First-principles data

At the HSE06 level, Nb replacing Hf complexed with F replacing O (NbHf–FO) in monoclinic hafnium oxide in P21/c (charge -1, spin 1/2, on the O site with 3 Hf at a mean 2.08 Å, about C1 symmetry, nucleus: Hf with 7 O at 2.05 to 2.26 Å, 5.69 Å from the atom with the most spin) (remark: hardly checked against measurements for such a metal; this charge is never the stable one; the isotropic part lacks core polarization) shows a ¹⁷⁷Hf principal hyperfine coupling constant (smallest in magnitude) of -5.91 MHz, a principal component of A(¹⁷⁷Hf) with the second-largest magnitude of -6.33 MHz and a ¹⁷⁷Hf HFC principal value Aii (greatest in magnitude) of -6.62 MHz.
At the HSE06-D3(BJ) on r2SCAN+rVV10 geometries level, a parallel MoSi2N4 bilayer in the intermediate stacking midway from AbBcBbA BcCaCcB to AbBcBbA CaAbAaC (-4% in-plane biaxial strain, sites labeled bottom to top, uppercase for anions and lowercase for cations) (remark: not checked against measurements; sensitive to the layer spacing, which this method didn't relax) shows an energy relative to AbBcBbA BcCaCcB stacking of 12.21 meV per unit cell.
According to r2SCAN on HSE06 geometries, a H interstitial complexed with Al replacing Zr (H_i–Al_Zr) in monoclinic zirconia in P21/c (charge +1, spin 1/2, about C1 symmetry, nucleus: O with 3 Zr at 2.05 to 2.17 Å, 2.67 Å from the atom with the most spin) (remark: a lower, rearranged state exists; in a test radical the isotropic part was over 25% off the all-electron value) has an isotropic hyperfine interaction with the oxygen-17 nucleus of -12.8 MHz and an anisotropic ¹⁷O hyperfine coupling constant b (A∥ = a + 2b) of -12.9 MHz.
According to transition-state theory on r2SCAN+rVV10, the etch step (*O)3Si(SH) + H2O(g) → (*O)2Si(OH)(SH) + *OH (H2O breaking the Si-O back bond) on α-cristobalite SiO2(101) with 4.9 single silanols per nm² (1.63 nm² cell) (remark: this method missed its lab check on barriers) has a log10(k/s⁻¹) for barrier crossing from the adsorbed state at 25 °C of -19.5, a log10(k/s⁻¹) for barrier crossing from the adsorbed state at 250 °C of -5.9 and a log10(k/s⁻¹) for barrier crossing from the adsorbed state at 600 °C of 1.3.
According to DD-PBE0 on r2SCAN geometries, an extra Ir atom in amorphous ZnSnO3 (charge +3, Fermi level at mid-gap, mean over cells' lowest sites) (remark: not checked against measurements; a learned potential made the glass) has an insertion energy relative to an isolated Ir atom of -6.99 eV.
According to PBEsol on r2SCAN geometries, vacancy-mediated migration of Cd in niobium disilicide in P6222 (on the Si sublattice, in a pair with one Si vacancy) (remark: not checked against measurements; activation energies built on it missed their lab check) has an energy barrier for migration parallel to [001] of 0.96 eV, an upper-bound activation energy for migration in three dimensions of 1.00 eV and a peak energy of the highest impurity–vacancy exchange step, measured from the most strongly bound impurity–vacancy pair of 0.55 eV.
According to ωB97X-D3(BJ), the gas-phase protolysis PtH(MeCp)(CH3)2 + H2 → PtH2(MeCp)(CH3) + CH4 has a ΔS‡(298 K, 1 bar) relative to separated reactants on the singlet surface of -118.2 J/(mol K) and a ZPE correction to the singlet barrier height measured from the isolated reactants of 6.7 kJ mol⁻¹.
At the HISS level, Si on the N site complexed with B replacing Si (SiN–BSi) in β-silicon nitride (N site in a shell of 3 Si, mean radius 1.74 Å, charge states -1 and -2 with net moments of 1 μB and 0 μB respectively, the -1 state being metastable) (remark: one charge is never the lowest (negative U); the same atoms are lower as another defect; such values missed their lab check) shows a vertical PL energy, conduction band electron captured by the defect at q = -1 of 1.43 eV, a vertical optical ionization energy, electron to the conduction band, initial charge state -2 of 3.36 eV, a vertical transition energy for radiative hole capture, initial charge state -2 of 3.26 eV and a vertical valence-band-to-defect transition energy, initial charge -1 of 5.19 eV.
According to r2SCAN+rVV10, the band of the rock of CH3 bonded to Al (mixed with the Al-C stretch of CH3 bonded to Al; 2 modes per cell) at the reacting site after the step AlMe3 → AlMe2* + Me* on clean Rh(111) (1.0 nm² surface cell) (remark: the product may have lower forms) has a weight of the assigned motion in the band of 67 %.
At the r2SCAN level, Os replacing Ga (OsGa) in beta-gallium oxide (Ga site, CN = 6 (O), d_avg = 2.00 Å, M = 2 μB (q = +1), 1 μB (q = 0)) (remark: such barriers missed their lab check, and real ones can be far lower) shows a classical barrier to electron trapping by the defect in charge state +1, from configuration-coordinate curves of 0.05 eV and a Marcus barrier for conduction-band electron capture by the +1 charge state of 0.05 eV.
According to HSE06, Al on the N site (AlN) in wurtzite aluminum nitride (net spin moment: 1 μB for charge -1, 0 μB for charge -2) has a ΔQ in the one-dimensional configuration coordinate diagram (-1/-2) of 1.46 amu^½ Å and a maximum displacement of any atom between the q = -1 and q = -2 geometries of 0.13 Å.
According to HSE06-D3(BJ)//r2SCAN+rVV10, the reaction Hf* + 4 F* + NH3(g) → Hf vacancy + HfF3(NH2)(g) + HF(g) at a top Hf atom (originally bonded to 6 F; already out on the surface, 6.3 Å from its lattice site) on fluorinated m-HfO2(-111), F areal density 18.3 × 10¹⁴ cm⁻² (for a reconstructed variant of the surface, lateral cell area 1.31 nm²) (remark: r2SCAN+rVV10 missed its lab check on which materials etch; the surface has many rebuilt forms, and lower ones may exist; the surface is metastable, as it has a lower form) has an overall reaction energy per removed atom of 3.57 eV.
According to ωB97M-V//r2SCAN+rVV10, the reaction SiCl4(g) → SiCl3* + Cl* (dissociative adsorption) at two neighbouring rebonded atoms at a step's foot (bare Si and bare Si) on otherwise H-covered Si(001)-(2×1) with SB steps (rebonded) (4.73 nm² supercell) (remark: not checked against measurements) has a product energy referenced to the separated reactants of -3.11 eV.
At the ωB97M-V/SMD//B3LYP-D4 level, the aqueous cleavage of the Si-O bond of SiH2(SiH3)-OH (a cluster model of silicon) by water (helped by H3PO4) (3 extra explicit H2O, [etchant] = 1 M, associative pathway) (remark: this method missed its lab check) shows a Gibbs free energy of activation ΔG‡ at 25 °C for the greatest climb from the reactants or any previously reached minimum of 62.5 kJ mol⁻¹, a log10 of the per-bond transition state theory rate in s⁻¹ at 25 °C in 1 M etchant of 1.8 and a log_10 of the per-bond second-order Eyring rate constant (M⁻¹ s⁻¹) at 25 °C in the dilute limit of 1.8.
At the transition-state theory on PBEsol with r2SCAN+rVV10's prefactor level, a single Al atom adsorbed at the B step edge (triangular microfacet) of Mg(0001) (remark: the same calculation in r2SCAN+rVV10 missed its lab check on barriers; the adatom is metastable, as it's lower once it enters or rearranges the surface) shows a hop frequency per pathway along the bottom of the step at 25 °C of 2.7e+08 s⁻¹, a hop frequency per pathway along the bottom of the step at 100 °C of 1.8e+09 s⁻¹, a hop frequency per pathway along the bottom of the step at 250 °C of 1.6e+10 s⁻¹ and a hop frequency per pathway along the bottom of the step at 400 °C of 5.4e+10 s⁻¹.
At the r2SCAN on r2SCAN+rVV10 geometries level, the adsorbed product of the step SiH2(NHtBu)2 → SiH2(NHtBu)* + NHtBu* on clean TiN(100) surface (θ = 0.86 nm⁻²) (remark: the program warned about the relaxation's electronic state; the product may have lower forms) shows a work function Φ of the adsorbate/substrate system of 2.34 eV.
At the PBEsol on r2SCAN geometries level, vacancy-mediated migration of Bi in tantalum nitride in P-62m (on the Ta sublattice, in a pair with one Ta vacancy) (remark: not checked against measurements; may not be converged with the cell's size) shows a solute–vacancy binding energy (positive = attractive) of 0.11 eV.
At the RPBE//rev-vdW-DF2 level, CH2OH on CH2CHCH2-precovered Mo(321) (2.7 CH2CHCH2/nm²) (supercell area of 1.11 nm²) (remark: the same calculation in rev-vdW-DF2 missed its lab check on clean surfaces) shows a formation energy E_f with respect to gaseous CH4, H2O and H2 of 1.71 eV and a ΔΔE_ads vs. clean surface (positive = weaker binding) of 0.73 eV.
At the G0W0@r2SCAN + r2SCAN relaxation energies level, Ru replacing Ga (RuGa) in ordered Ga0.875Al0.125As in F-43m (alloy with ordered site occupancy, 4a crystallographic site with 4 adjacent arsenic atoms, 2.46 Å away on average) (remark: spin-orbit coupling matters here, and is left out; less sure for a partly filled d or f shell; not converged with the cell's size; not checked against measurements) shows a (+1/0) thermodynamic transition level above the valence band edge of 0.86 eV and a (0/-1) thermodynamic transition level above the valence band edge of 1.42 eV.
At the HSE06 level, O replacing C complexed with Ge replacing Si (OC–GeSi) in 4H-silicon carbide (lowest-energy structure taken separately for each charge) (remark: not checked against measurements) shows a ΔV_rel (q = +2, EF = EV) of 1.6 Å^3, a relaxation volume in charge state +2 with the Fermi level at the conduction band minimum of 2.3 Å^3, a gradient of formation energy against tensile biaxial strain, (001) plane, charge +2, p-type limit (EF at VBM) of -98 meV/% and a strain derivative of the defect formation energy under uniaxial tension along [100], charge state +2, Fermi level at the VBM of -39 meV/%.
At the HSE06 on r2SCAN geometries level, an In atom (bonded to 6 O; 3.98 Å from the defect) at an O vacancy holding two H (charge +2; as one H on metal and a hydroxyl; the missing O was bonded to 2 In and 1 Ga; nearest metals Ga at 1.7 Å, In at 2.3 Å, In at 2.9 Å, In at 3.3 Å and Zn at 3.4 Å) in amorphous In-Ga-Zn oxide (In:Ga:Zn = 3:1:1) (remark: such values missed their lab check, which had only other elements; a learned potential made the glass; includes a lasting rearrangement of the glass) shows a ¹¹⁵In nuclear quadrupole coupling constant (C_Q) of 185 MHz.
According to r2SCAN+rVV10, the reaction Si-O + CH3OH → Si-OCH3 + H-O of one molecule with one Si-O bond in Si2N2O in the amorphous state (one 1.63 Å bond in a 122° Si–O–Si bridge, selected for low TS energy, attack at the Si center bearing 3 O and 1 N, leaving O shared by 2 Si, evaluated with the still intact molecule next to the bond) (remark: a learned potential made the glass) has a net charge on the attacked Si by Bader partitioning of 3.22 e, a QTAIM charge of the leaving O atom of -1.62 e, a q_Bader(O of the molecule) of -1.32 e and a Bader charge on the transferred H atom of 0.68 e.
According to HSE06-D3(BJ)//r2SCAN+rVV10, the reaction In(CH3)3(g) → In(CH3)2* + CH3* (dissociative adsorption; In(CH3)2 goes to the Sb atom and CH3 to the Al atom) at two bonded surface atoms (bare Al and bare Sb) on clean (110) surface of AlSb (1.61 nm² supercell) (remark: not checked against measurements) has a product energy referenced to the separated reactants of -2.25 eV.
At the r2SCAN level, an H atom (neighbours Zn at 1.60 Å (which has 3 O), Zn at 1.69 Å (4 O); nearest O at 2.27 and 2.57 Å) at an O vacancy with one H 2.4 Å away (charge 0; as H on metal; the missing O was bonded to 2 In and 2 Zn; the metals nearest to the vacant site are In at 1.8 Å, In at 2.0 Å, In at 2.5 Å, Zn at 2.5 Å and Zn at 2.8 Å) in non-crystalline In–Ga–Zn oxide with [In]:[Ga]:[Zn] = 5:1:6 (remark: a learned potential made the glass; it may ionize in a larger cell; this form is never the stable one in HSE06) shows a s-orbital spin population in the atom's PAW sphere of 0.018 electrons.
At the optB86b-vdW on r2SCAN geometries level, a Mn interstitial (Mn_i) in N6 Ta5 in P63/mcm (remark: not checked against measurements; a structure wasn't relaxed in its final electronic state; the lone guest isn't fully relaxed) shows a dissolution energy of Mn, referenced to bulk Mn of 1.95 eV.
According to r2SCAN+rVV10, orthorhombic antipolar HfO2 (space group No. 61, Pbca) containing cerium on 12.5% of its cation sites (in-plane lattice fixed to the polar phase's (001) plane at 0% biaxial strain, most stable orientation of this phase, one Hf28Ce4O64 special quasirandom structure) has a mean qB(Ce) of 2.41 e, a mean qB(Hf) of 2.73 e and a mean qB(O) of -1.35 e.
At the optB88-vdW//rev-vdW-DF2 level, bond scission in TiCl4* yielding TiCl3* + Cl* on Al-terminated Al3Ti(110) after adsorption of an additional 17.1 Al atoms nm⁻² (supercell area of 1.4 nm²) (remark: the same calculation in rev-vdW-DF2 missed its lab check on clean surfaces' barriers; DFT didn't follow the whole path) shows a transition-state energy referenced to the vapor-phase reactant of -0.61 eV and a change in transition-state energy from the clean surface, with both energies relative to the gas of 1.22 eV.
At the PBE0-D3(BJ) on r2SCAN+rVV10 geometries level, the reaction Se-Se + HCl → Se-Cl + H-Se of one molecule with one Se-Se bond in GeSe2 in the amorphous state (at one 2.34 Å bond picked for a low transition state and for a low product, with the attacked Se bonded to 1 Se and 1 Ge, and the leaving Se to 1 Se and 1 Ge at an angle of 101° to the bond) (remark: a learned potential made the glass; the highest of 2 saddles; the attacked bond doesn't fully break) shows a calculated band gap Eg at Γ for the transition structure of 2.59 eV.
According to RPBE, a vacancy on the Ca sublattice complexed with an O interstitial (V_Ca–O_i) in calcium monosilicide in Cmcm (remark: not checked against measurements; only metastable, as the same atoms are lower as a pair) has a ΔEf relative to the most stable O site (Ca-rich limit set by E_f = 0 for a native defect) of 3.02 eV, a ΔEf relative to the most stable O site (Si-rich limit set by E_f = 0 for a native defect) of 0.40 eV and a formation energy above that of the most favorable O site, for chemical potentials at the middle of their allowed range of 1.52 eV.
According to rev-vdW-DF2, SiH2I* on Si-terminated PtSi(011) (b < a < c) at a preadsorbed Pt coverage of 17.7 nm⁻² (supercell area of 1.58 nm²) (remark: this method missed its lab check on clean surfaces; the surface itself rearranges; an adsorbed state may be short-lived) has a formation energy E_f with respect to gaseous SiH4, HI and H2 of -2.51 eV and a ΔΔE_ads vs. clean surface (positive = weaker binding) of -0.72 eV.
At the r2SCAN ΔSCF on r2SCAN+rVV10 geometries level, a C atom (in C10H14IrO4; bonded to O and 2 C; C-O 1.25 Å, C-C 1.42 to 1.52 Å; one of 2 alike) of the adsorbed product of the step O-H* + Ir(acac)3 → O-Ir(acac)2* + Hacac on hydroxylated α-Al2O3(0001) surface with 15.3 bridging OH groups per nm² (θ = 0.73 nm⁻²) (remark: not checked against measurements; the product may have lower forms) shows a core-level C 1s binding-energy shift (relative to C bonded to O and 2 C in gaseous Ir(acac)3) of -1.36 eV, an initial-state part of the C 1s shift (relative to C bonded to O and 2 C in gaseous Ir(acac)3) of -0.95 eV and a final-state (screening) part of the C 1s shift (relative to C bonded to O and 2 C in gaseous Ir(acac)3) of -0.41 eV.
According to r2SCAN ΔSCF, F replacing N complexed with Be replacing Ga (FN–BeGa) in wurtzite gallium nitride (charge -1, atom: F with 1 Be at 1.63 Å and 1 Ga at 1.97 Å, part of the defect) (remark: such values missed their lab check, which had only other elements) has a F 1s core-level shift with respect to F_N in the +2 charge state of -2.53 eV, an initial-state component of the F 1s XPS chemical shift, referenced to fluorine substituting for nitrogen in the +2 charge state of -2.94 eV and a core-hole screening contribution to the F 1s binding-energy shift with respect to substitutional F_N with charge +2 of 0.41 eV.